According to DFT-PBEsol, Rh on the Ge site in LT-TiPtGe (1 of 8 replaced) (remark: doubtful) has a net magnetic moment of the simulation cell (spin only) of 0.333 μB and a largest on-site spin moment of 0.152 μB.
At the MACE-MPA-0 (machine-learned potential) level, Cl on the S site (site 1 of 2) in orthorhombic cadmium monosulfide (Pmmn, no. 59) (1 of 12 replaced) shows a substitution energy of -0.04 eV.
According to DFT-HSE06, a (010) slab of monoclinic calcium platinum silicide (Ca3Pt4Si2) (C2/m, no. 12) (6.4 Å thick) (remark: doubtful: it includes the strain energy of another functional's geometry) has a specific surface energy of 1.09 J m⁻².
According to DFT-r2SCAN, Sc5AgSe4S4 (Imm2) has a formation enthalpy of -1.84 eV per atom.
According to HSEsol, a (100) slab of tetragonal rubidium sodium selenide (RbNaSe) (P4/nmm, no. 129) (7.2 Å thick) has a calculated band gap of 2.28 eV.
At the DFT-r2SCAN level, a (010) slab of orthorhombic calcium titanium nitride (CaTi2N3) (Immm, no. 71) (10.3 Å thick) shows a workfunction of 2.78 eV.
According to DFT-HSE06, Ga on the Cu site in orthorhombic MgCu2SiS4 (Pmn21, no. 31) (12.5% Ga-doped) has a calculated largest energy gap near the Fermi level of 2.364 eV and a calculated energy separation between the highest filled and lowest empty states of 2.364 eV. Measurements on undoped MgCu2SiS4 (orthorhombic, Pmn21) find a band gap of 3.2 eV.
According to HISS, Pb on the Sc site (site 3 of 3) in monoclinic scandium indium aluminum nitride (Sc3InAl3N7) (Cm, no. 8) (1 of 9 replaced) (remark: doubtful: the cells may differ in a second way, such as a distortion that only some of them made, so their differences needn't come from the stated change) has a calculated largest energy gap near the Fermi level of 1.531 eV and a calculated energy separation between the highest filled and lowest empty states of 1.111 eV.
According to DFT-r2SCAN, a (001) slab of orthorhombic Ti-In compound Ti5In6 (Immm, no. 71) (19.8 Å thick) has a workfunction of 3.96 eV.
At the rSCAN level, a neutral K interstitial in KAgSiF6 (P312) (27-atom cell) shows a calculated largest energy gap near the Fermi level of 2.810 eV and a calculated energy separation between the highest filled and lowest empty states of 0.000 eV.
According to DFT-PBEsol, Cl substituting for C in Nb2CN (P63/mmc) (1 in 8) has an electronic DOS in a window of about ±0.4 eV centered on the Fermi energy of 0.417 states/eV per atom.
According to vdW-DF-cx, a (110) slab of orthorhombic indium gallium antimonide (InGa2Sb3) (Cmc21, no. 36) (13.0 Å thick) has an EA of 3.74 eV.
According to HSE06+D3(BJ), P substituting for Se in AlSeI (C2/m) (1 in 12) has a calculated largest energy gap near the Fermi level of 2.698 eV and a calculated energy separation between the highest filled and lowest empty states of 0.000 eV.
According to PBEsol+D3(BJ), neutral interstitial In in triclinic In2Ga2Se5Te (P1, no. 1) (simulation box of 30 atoms) has a calculated energy separation between the highest filled and lowest empty states of 0.000 eV.
According to PET-OMat-S (machine-learned potential), rhombohedral molybdenum cobalt germanide (MoCo3Ge4) (R3, no. 146) has a formation enthalpy of -0.12 eV per atom.
According to DFT-PBEsol, a (010) slab of triclinic Mg-In-Bi compound Mg6InBi5 (P-1, no. 2) (13.1 Å thick) has a mean nearest-neighbour (NN) spacing of 3.008 Å, a film thickness (nucleus to nucleus) of 11.56 Å and a minimum distance between any two atoms of 2.966 Å.
At the DFT-HSE06 level, As on the Bi site in rhombohedral Mg-Rh-Bi compound Mg3Rh3Bi (R-3m, no. 166) (1 of 4 replaced) shows an electronic DOS in a window of about ±0.4 eV centered on the Fermi energy of 0.352 states/eV per atom.
According to SevenNet-l3i5 (machine-learned potential), a neutral Se-on-Sb antisite (next to 1 S) in Sb6S2Se2Te5 (P-1) (30-atom cell, from the pure elements) (remark: doubtful: it includes the strain energy of another functional's geometry) has a formation energy E_f of 0.79 eV.
At the DD-RSH-CAM level, monoclinic sodium magnesium zirconium selenide (Na2MgZrSe4) (P2/m, no. 10) shows a calculated largest energy gap near the Fermi level of 1.674 eV and a calculated energy separation between the highest filled and lowest empty states of 1.674 eV.
At the DFT-PBEsol level, a (110) slab of tetragonal Ta-Nb-Mo-Mn compound TaNbMoMn (P4mm, no. 99) (6.6 Å thick) shows a workfunction of 4.67 eV.
At the CAM-B3LYP level, a neutral Tl interstitial in TlCr5Se8 (C2/m) (28-atom cell) shows a calculated energy separation between the highest filled and lowest empty states of 1.595 eV, a net magnetic moment of the simulation cell (spin only) of 31 μB and a largest on-site spin moment of 3.293 μB.
According to DFT-HSE06, a (0001) slab of hexagonal Mg-Hf-Zr compound Mg3Hf3Zr (P63/m, no. 176) (12.3 Å thick) has an electronic DOS in a window of about ±0.2 eV centered on the Fermi energy of 0.677 states/eV per atom.
At the HISS level, a (11-20) slab of hexagonal Sr-Ti-Sn compound SrTiSn3 (P63/mmc, no. 194) (10.4 Å thick) shows an electronic DOS in a window of about ±0.2 eV centered on the Fermi energy of 0.415 states/eV per atom.
At the DFT-PBEsol level, a (100) slab of orthorhombic In3P2As (Pmn21, no. 31) (6.3 Å thick) shows an E_vac − E_VBM of 5.12 eV.
According to DFT-HSE06, triclinic Pb2Sn8Se5Te5 (P1, no. 1) has a calculated largest energy gap near the Fermi level of 0.285 eV and a calculated energy separation between the highest filled and lowest empty states of 0.285 eV.
At the DFT-r2SCAN level, a (10-10) slab of rhombohedral Ba-Rh-Pt-Ga compound BaRhPt2Ga4 (R-3m, no. 166) (4.9 Å thick) shows a workfunction of 3.99 eV.
At the optB88-vdW level, Sb on the Ge site (site 1 of 5) in triclinic SnSi6C2Ge5 (P1, no. 1) (1 of 10 replaced) (remark: doubtful: it includes the strain energy of another functional's geometry) shows a substitution energy of 1.03 eV.
According to DFT-PBEsol, Zn on the Pd site in cubic W-Pd compound WPd12 (Im-3, no. 204) (1 of 24 replaced) has an electronic DOS in a window of about ±0.4 eV centered on the Fermi energy of 0.965 states/eV per atom.
At the DFT-r2SCAN level, monoclinic Sr-Ca-Au-Zn compound SrCa3Au2Zn6 (Pm, no. 6) shows an electronic DOS in a window of about ±0.4 eV centered on the Fermi energy of 0.534 states/eV per atom.
At the r2SCAN+D3(BJ)-ATM+SOC level, a (10-10) slab of hexagonal lanthanum platinum arsenide (La2PtAs2) (P63/mmc, no. 194) (15.0 Å thick) shows an electronic DOS in a window of about ±0.2 eV centered on the Fermi energy of 0.215 states/eV per atom.
According to r2SCAN+D3(BJ), Cu on the Hg site in monoclinic mercury monoxide (C2/c, no. 15) (1 of 18 replaced) has a net magnetic moment of the simulation cell (spin only) of 1 μB and a largest on-site spin moment of 0.622 μB.
At the DFT-r2SCAN level, orthorhombic Ta3Mn3Co3AlGa2 (Imm2, no. 44) shows a bulk modulus of 231 GPa.